First-principles data

- InB4N2P3 in R3m: r2SCAN+rVV10 lattice parameter a 2.899 angstrom, lattice parameter c 46.09 angstrom, ρ 4.142 g/cc, mean nearest-neighbour distance 1.814 angstrom
- rhombohedral B2 Ba1 O6 Sc1 in #148, -1% strain applied along the [1-100] axis: DFT-r2SCAN lattice parameter a 5.161 angstrom, lattice parameter c 16.90 angstrom, ρ 3.806 g/cc, mean nearest-neighbour distance 1.588 angstrom, shortest Ba nearest-neighbour distance 2.910 angstrom, longest Ba–neighbour distance in the first coordination sphere 3.387 angstrom
- rhombohedral In3 Te2 in #166, at 3 GPa: DFT-r2SCAN lattice parameter a 4.272 angstrom, lattice parameter c 27.33 angstrom, ρ 6.914 g/cc, mean nearest-neighbour distance 3.035 angstrom, shortest In nearest-neighbour distance 3.017 angstrom, longest In–neighbour distance in the first coordination sphere 3.106 angstrom
- Cu2HfSSe2 in C2/m, +1.2% uniaxial strain along [010]: DFT-HSE06 lattice parameter a 18.76 angstrom, unit cell dimension b 3.865 angstrom, lattice parameter c 6.803 angstrom, ρ 6.700 g/cc, mean nearest-neighbour distance 2.407 angstrom, shortest Se nearest-neighbour distance 2.406 angstrom
- orthorhombic S1 Sn3 in #25, under biaxial strain of +1% in the (001) plane: DFT-r2SCAN lattice parameter a 4.282 angstrom, unit cell dimension b 5.923 angstrom, lattice parameter c 4.325 angstrom, ρ 5.877 g/cc, mean nearest-neighbour distance 2.820 angstrom, shortest Sn nearest-neighbour distance 2.667 angstrom
- Hg3GeO4 in P1, +0.75% biaxial strain in the (100) plane: r2SCAN+D3(BJ) lattice parameter a 5.136 angstrom, unit cell dimension b 5.563 angstrom, lattice parameter c 5.760 angstrom, ρ 8.780 g/cc, mean nearest-neighbour distance 1.895 angstrom, shortest Ge nearest-neighbour distance 1.739 angstrom
- rhombohedral Hg1 Mg3 S5 Zn1 in #160: DFT-HSE06 lattice parameter a 4.005 angstrom, lattice parameter c 49.08 angstrom, ρ 3.648 g/cc, mean nearest-neighbour distance 2.431 angstrom, shortest Mg nearest-neighbour distance 2.440 angstrom, longest Mg–neighbour distance in the first coordination sphere 2.453 angstrom
- Pt2NiAgCu8 in P2/m: DFT-PBEsol lattice parameter a 5.181 angstrom, unit cell dimension b 3.677 angstrom, lattice parameter c 8.116 angstrom, ρ 11.90 g/cc, mean nearest-neighbour distance 2.499 angstrom, lattice angle β of the conventional cell 106.0 degrees
- tetragonal Ge1 Sn4 Te5 in #139: DFT-r2SCAN lattice parameter a 4.456 angstrom, lattice parameter c 31.46 angstrom, ρ 6.304 g/cc, mean nearest-neighbour distance 3.095 angstrom
- monoclinic B1 Hf1 Zr1 in #10, under biaxial strain of +1.6% in the (001) plane: DFT-r2SCAN lattice parameter a 5.606 angstrom, unit cell dimension b 3.231 angstrom, lattice parameter c 11.38 angstrom, ρ 9.158 g/cc, mean nearest-neighbour distance 2.488 angstrom, shortest Zr nearest-neighbour distance 2.530 angstrom
- tetragonal Fe1 Pd6 Sb1 in #123, under biaxial strain of -1.5% in the (001) plane: DFT-PBEsol lattice parameter a 3.865 angstrom, lattice parameter c 7.952 angstrom, ρ 11.41 g/cc, mean nearest-neighbour distance 2.715 angstrom, shortest Fe nearest-neighbour distance 2.709 angstrom, longest Fe–neighbour distance in the first coordination sphere 2.733 angstrom
- trigonal Al1 Ni4 Ti2 Zn1 in #164, -1.2% strain applied along the [1-100] axis: DFT-r2SCAN lattice parameter a 3.960 angstrom, lattice parameter c 7.564 angstrom, ρ 6.782 g/cc, mean nearest-neighbour distance 2.420 angstrom, shortest Zn nearest-neighbour distance 2.381 angstrom, longest Zn–neighbour distance in the first coordination sphere 2.396 angstrom